First-principles data

We ran DD-PBE0 on HSE06 geometries on the Nb_Hf–Lu_Hf pair in monoclinic HfO2 (charge -1, spin 1/2, about C1 symmetry, nucleus: Nb with 7 O at 2.00 to 2.27 Å, part of the defect and with the most spin) and found that its net spin on the atom (in its Voronoi cell) is 0.762 electrons.
We ran HSE06-D3(BJ)//r2SCAN+rVV10 with a CCSD(T) cluster correction on the etch step (*Si)(*SiH)2SiH + F2(g) → (*Si)(*SiH)2SiF + HF(g) (F2 replacing H) on Si(110) with a single hydrogen atom chemisorbed on each first-layer silicon atom (periodic slab with a lateral area of 1.25 nm²) (remark: not checked against measurements; the molecule's second half may instead land elsewhere or escape) and found that its reaction energy (from the separated reactants to the adsorbed products, before desorption) is -6.83 eV and its desorption energy of the gaseous product is 0.09 eV.
We ran optB88-vdW//rev-vdW-DF2 on the reaction CH3CCCCH2* → CH3CC* + CH2C* on Al/Rh-terminated RhAl(110) precovered with 4.9 AlCl per nm² (1.01 nm² cell) (remark: not checked against measurements; an adsorbed state may be short-lived) and found that its reaction energy (each species adsorbed separately) is 0.01 eV.
When gaseous CH2FCHF (name: 1,2-difluoroethyl radical) is calculated with binary-encounter-Bethe (BEB) theory on G0W0 levels//ωB97X-D3(BJ) (remark: not checked against measurements), the total electron-impact ionization cross section at 10 eV is 0.0230 Å², the total electron-impact ionization cross section at 12 eV is 0.130 Å², the total electron-impact ionization cross section at 15 eV is 0.404 Å², the total electron-impact ionization cross section at 20 eV is 1.41 Å², the total electron-impact ionization cross section at 30 eV is 3.60 Å² and the total electron-impact ionization cross section at 50 eV is 5.90 Å².
When the reaction SiH3CH3* → SiH2CH3* + H* on Si-terminated TaSi2(10-12) precovered with 7.9 CH3 per nm² (simulation cell of 1.53 nm² in the surface plane) is calculated with harmonic transition-state theory on r2SCAN+rVV10//rev-vdW-DF2 (remark: the same calculation in rev-vdW-DF2 missed its lab check on clean surfaces' barriers; the layer has a lower arrangement that the search missed; the surface itself rearranges; counts from the reactant's rearranged layer; the top may be too high, as its layer is in a higher form than the reactant's; only an estimate, as no saddle converged), the log10 of the reaction probability per collision from the gas (300 °C, if the layer doesn't block it) is -5.2.
When a surface Cu atom (bonded to 9 Cu, and to Cl and Al of the adsorbate; 0.1 Å above the adsorbate-free surface's top heavy atom) beside the adsorbed product of the step AlCl3 → AlCl2* + Cl* on bare Cu(111) slab (adsorbate coverage of 1.14 per nm²) is calculated with PBEsol ΔSCF on r2SCAN+rVV10 geometries (remark: its lab check passed, but had no case like this; the product may have lower forms), the core-level Cu 2p3/2 binding energy (from the Fermi level, calibrated to one measured line) is 932.54 eV and the core-level Cu 2p3/2 binding-energy shift (relative to the substrate's own line) is -0.27 eV.
We ran optB86b-vdW on r2SCAN geometries on silicon diffusion by exchange with a vacancy in tetragonal IrO2 (P42/mnm) (substitutional on the Ir site, paired with V_Ir) (remark: not checked against measurements; activation energies built on it missed their lab check) and found that its migration barrier (in all three dimensions) is 4.01 eV and its top of the highest hop in which the guest moves (above the lowest guest-vacancy pair) is 2.61 eV.
We ran HSE06 on In_i near the a-Al2O3/a-InGa3Zn2O8 interface (located 1.7 Å inside the amorphous InGa3Zn2O8 layer from interface 1, coordinated by 5 O at charge +3 and by 3 O + 1 Zn at charge +1) (remark: one site in one model; one charge is only metastable; the glass itself may hold the carrier; includes a wider rearrangement of the stack; not converged with the cell's size; this method missed its lab check) and found that its transition level above valence band of amorphous InGa3Zn2O8 (+3/+2) is 3.45 eV, its transition level below conduction band of amorphous InGa3Zn2O8 (+3/+2) is -0.59 eV, its transition level above valence band of amorphous Al2O3 (+3/+2) is 3.20 eV and its transition level below conduction band of amorphous Al2O3 (+3/+2) is 2.24 eV.
We ran r2SCAN on an O atom (bonded to 2 In and 1 Zn; 2.62 Å from the defect) at an O vacancy (charge 0; the missing O was bonded to 2 In, 1 Ga and 1 Zn; nearest metals In at 1.7 Å, Ga at 1.8 Å, In at 2.7 Å, Zn at 2.7 Å and Ga at 3.6 Å) in amorphous InGaZnO_x (In/Ga/Zn molar ratio 3/1/2) (remark: such values missed their lab check; a learned potential made the glass) and found that its quadrupole coupling C_Q of ¹⁷O is 4.24 MHz and its field-gradient asymmetry η is 0.72.
We ran r2SCAN on a Zn atom (bonded to 4 O; 3.57 Å from the defect) at an O vacancy holding two H (charge 0; as two H on metals; the missing O was bonded to 1 In and 3 Zn; nearest metals Zn at 1.8 Å, In at 1.8 Å, Zn at 2.2 Å, Zn at 2.7 Å and In at 3.2 Å) in amorphous InZnO_x (In/Zn = 1/2) (remark: such values missed their lab check; a learned potential made the glass) and found that its quadrupole coupling C_Q of ⁶⁷Zn is 26.7 MHz and its field-gradient asymmetry η is 0.57.
We ran r2SCAN+rVV10 on the etch step *OH + *OH → *O + H2O(g) (H2O forming from OH and a neighbouring OH; once the site has reacted with 2 HCl) on bare RuO2(110) surface (lateral cell area of 1.18 nm²) (remark: not checked against measurements; r2SCAN+rVV10's magnetism here may be an artefact; the initial surface may have a lower form) and found that its reaction energy (to the separated products) is 3.18 eV and its reaction energy (to the adsorbed products, before desorption) is 1.03 eV.
We ran RPBE//rev-vdW-DF2 on the reaction AlH2(N(CH3)3)* → AlH(N(CH3)3)* + H* on Al-terminated D023-ZrAl3(110) and found that its activation barrier from the adsorbed reactant is 0.36 eV.
When non-crystalline Ti72W18N10 (melt-quench model, fixed atomic positions) is calculated with r2SCAN + Kubo-Greenwood on PBEsol geometries (remark: this method missed its lab check on glasses; a learned potential made the glass), the residual resistivity is 166 μΩ cm.
When interstitial O near the interface of SiO2 on the polar faces of 4H-SiC (3.9 Å into the amorphous SiO2 from interface 2, the C face, (000-1), of 4H-SiC against SiO2, bonded to 2 Si at charge 0, bonded to 2 Si at charge -2) is calculated with HISS (remark: one site in one model; includes a wider rearrangement of the stack; its rebonding leaves an atom further out short of a bond; the defect moves or rebonds away from this site; not converged with the cell's size; its depth differs with its charge; the same calculation in HSE06 missed its lab check), the transition level above valence band of 4H-SiC (-1/-2) is 0.79 eV.
When interstitial O near SiO2 on Si-strained Si0.75Ge0.25(001) (2.4 Å inside a-SiO2 from interface 1, Si coordination number 2 (q = 0) and 2 (q = -2)) is calculated with TASK (remark: one site in one model; the defect moves or rebonds away from this site; its depth differs with its charge; the same calculation in HSE06 missed its lab check), the transition level above valence band of Si0.75Ge0.25 (-1/-2) is 0.22 eV.
When the reaction 1/2 F2(g) → F(surface) on initially clean Ir(100) after adsorption of 20.4 F atoms per nm² (lateral cell area of 1.18 nm²) is calculated with RPBE//r2SCAN+rVV10 (remark: r2SCAN+rVV10 missed its lab check; a rebuilt layer, which a real surface needn't reach), the mean reaction energy (from zero up to this coverage) is -1.93 eV and the mean reaction energy (from 13.6 per nm² up to this coverage) is -1.43 eV.
We ran DD-PBE0 on HSE06 geometries on the Bi_Ga defect in beta-Ga2O3 (charge state +1, total spin 1/2, Ga site with CN = 6 (avg. Ga–O 2.00 Å), point group ≈ Cs) and found that its net spin on all the Bi atoms is 0.22 electrons, its net spin on all the Ga atoms is 0.02 electrons and its net spin on all the O atoms is 0.76 electrons.
We ran PBEsol on layered hexagonal (held flat) AlN with Si on 6.25% of the cation sites and compensating vacancies on 2.08% of the cation sites (clamped to the wurtzite phase's (0001) plane at -1% biaxial strain, one quasi-random Al44Si3N48 cell) (remark: not checked against measurements) and found that its energy relative to the wurtzite film is 442.4 meV per formula unit.
We ran DD-RSH-CAM on the S_O defect in cubic La2O3 and found that its distance from the S atom to its nearest neighbour, La (charge -1) is 2.66 Å and its displacement of the S atom from the lattice site (charge -1) is 0.49 Å.
When the reaction O-SbCl2* + H2S → O-SbCl(SH)* + HCl (co-reactant's ligand exchange; following O-H* + SbCl3 → O-SbCl2* + HCl; the grafted Sb is bonded to one O of the surface) on silanol-terminated SiO2(101) in the α-cristobalite structure, αOH = 4.9 OH/nm² (single silanols only) (1.63 nm² slab cell) is calculated with transition-state theory on rev-vdW-DF2//r2SCAN+rVV10 (remark: r2SCAN+rVV10 missed its lab check on barriers; a higher saddle may lie on the way; the products lie above the transition state), the log10 of the rate constant of crossing the barrier in s⁻¹ (from the adsorbed state, 300 °C) is 5.9 and the log10 of the rate constant of crossing the barrier in s⁻¹ (from the adsorbed state, 400 °C) is 6.6.
When SiH2I on CO-covered, Si-terminated NiSi2(111) (CO coverage 7.8 nm⁻²) (simulation cell of 1.15 nm² in the surface plane) is calculated with rev-vdW-DF2 (remark: the layer has a lower arrangement that the search missed; the layer is metastable), the shortest bond from adsorbate Si to surface Si is 2.33 Å, the Si-H bond length within the adsorbate is 1.49 Å and the Si-I bond length within the adsorbate is 2.48 Å.
When Ag_i near the a-Al2O3/a-InGaZn4O7 interface (located 0.1 Å inside the amorphous InGaZn4O7 layer from interface 1, coordinated by 4 O at charge +3 and by 4 O + 1 Zn at charge +1) is calculated with HISS (remark: one site in one model; includes a wider rearrangement of the stack; the defect moves or rebonds away from this site; not converged with the cell's size; its depth differs with its charge), the transition level above valence band of amorphous InGaZn4O7 (+2/+1) is 1.37 eV.
We ran r2SCAN on an O atom (bonded to 1 In and 3 Zn; 2.70 Å from the defect) at an O vacancy holding one H (charge +1; as H on metal; the missing O was bonded to 3 In and 1 Zn; nearest metals In at 2.2 Å, In at 2.5 Å, Zn at 2.5 Å, In at 2.5 Å and In at 3.0 Å) in amorphous InGaZnO_x (In/Ga/Zn molar ratio 1/3/6) (remark: not checked against measurements; a learned potential made the glass; without the cell's charged background, about 0.2 eV higher per unit of positive charge; with the core hole its sign may differ) and found that its initial-state O 1s binding-energy shift (relative to its element's mean in the defect-free film) is 0.60 eV and its initial-state O 1s binding-energy shift (relative to the same atom without the defect) is 0.32 eV.
When an O atom (bonded to 3 In and 1 Zn; to 3 In without the defect; 2.76 Å from the defect) at interstitial H (charge -1; as a hydroxyl; nearest metals Zn at 2.4 Å, In at 2.5 Å, Zn at 2.8 Å, Zn at 2.8 Å and Zn at 2.9 Å) in amorphous InZnO_x (In/Zn = 2/1) is calculated with r2SCAN (remark: such values missed their lab check; a learned potential made the glass; it may ionize in a larger cell; metals trap two of the electrons, and in HSE06 such forms are almost never as stable as charge +1; includes a lasting rearrangement of the glass), the quadrupole coupling C_Q of ¹⁷O is 2.85 MHz and the field-gradient asymmetry η is 0.65.
When [Ca(C4H4O6)(OH)(H2O)4]- in aqueous media (distorted octahedral, singlet, ligand bound by 1 carboxyl O, protonated at alcohol O ×2; ligand, in any protonation state: L-tartrate) is calculated with B3LYP-D4/C-PCM with no outer waters, the bond length from Ca to the ligand's carboxyl O is 2.361 Å, the bond length from Ca to hydroxide is 2.169 Å, the shortest bond length from Ca to water is 2.411 Å and the longest bond length from Ca to water is 2.452 Å.
When a Cl atom (in Cl4Si2; bonded to Si, and to Si of the surface; Cl-Si 2.22 Å, Cl-surface Si 2.33 Å) of reacted Si2Cl6 (split into Cl4Si2 (on N and Si) and 2 × Cl (on Si)) on clean (0001) surface of β-Si3N4 (adsorbate coverage of 0.67 per nm²) is calculated with r2SCAN on r2SCAN+rVV10 geometries (remark: the surface is metastable, as it has a lower form; other products may be lower), the Bader charge of Cl (ground state) is -0.74 e, the Bader charge of Cl (with the core hole, counting its charge) is -0.04 e and the adsorbate's gain of Bader electrons with the core hole (which overstates the charge transfer) is 0.28.
We ran HSE06 on O_i near the a-Hf0.5Zr0.5O2/a-SiO2 interface (4.0 Å deep in amorphous Hf0.5Zr0.5O2 measured from interface 1, +2 state with 3 Hf and 1 O neighbours, -2 state with 1 Hf and 1 Si neighbours) (remark: one site in one model; includes a wider rearrangement of the stack; the defect moves or rebonds away from this site; not converged with the cell's size; this method missed its lab check) and found that its effective correlation energy U (charge +1) is -0.72 eV.
We ran PBEsol on r2SCAN geometries on antimony diffusion by exchange with a vacancy in tetragonal Ru2Al3 (I4/mmm) (substitutional on the Al site, paired with V_Al) (remark: the same calculation in r2SCAN missed its lab check; an upper bound) and found that its activation energy of diffusion at a fixed vacancy concentration is 0.95 eV.
We ran HSE06-D3(BJ)//r2SCAN+rVV10 on the reaction WCl5 → WCl4* + Cl* (dissociative adsorption) on bare α-Al2O3(0001) (periodic cell with a 1.37 nm² cross section) and found that its calculated gap of the thin slab with its surface states (before the step) is 6.16 eV, its highest occupied level of the slab (before the step, relative to vacuum) is -7.44 eV, its lowest unoccupied level of the slab (before the step, relative to vacuum) is -1.28 eV, its calculated gap of the thin slab with its surface states (at the transition state) is 2.56 eV and its calculated gap of the thin slab with its surface states (with the products adsorbed) is 2.06 eV.
When the removal of one surface atom as NH3(g) on GaN(10-10) (one OH per top Ga, one H per top N) after HCl adsorption of 6.1 nm⁻² (lateral cell area of 0.99 nm²) is calculated with r2SCAN+rVV10 (remark: not checked against measurements; a rebuilt layer, which a real surface needn't reach; an upper bound), the removal energy (at the easiest site found, with any ligands taken from the surface) is 1.47 eV.
We ran HSE06 on a Ga vacancy near the Al2SiO5/GaN(0001) interface (in GaN, 3.5 Å from interface 1 (GaN (0001), Ga face, against Al2SiO5), 4 N neighbours) (remark: one site in one model; the defect moves or rebonds away from this site; this method missed its lab check) and found that its isotropic N-14 hyperfine coupling of the atom with the most spin (charge state +4) is 68.4 MHz.
We ran HISS on an As dangling bond (backed by one Al, one Ga and one In) near the interface of Al2O3 on As-terminated In0.5Ga0.5As(001) (1.1 Å into the In0.5Ga0.5As from interface 1, the upper As-terminated (001) face of In0.5Ga0.5As against Al2O3, total charge 0, reaction: among the atoms of As• + NH3, a step that breaks As-As and N-H and forms As-H and As-N) (remark: one path at one site in one model; a more direct path may be much lower; an end point may not be fully relaxed; not checked against measurements) and found that its energy of the transition state relative to the neutral dangling bond alone and NH3 in the gas is 0.89 eV.